Calculated properties

Cr2ZrO8 (space group Pmn21) by r²SCAN => net moment 0.00 μB/atom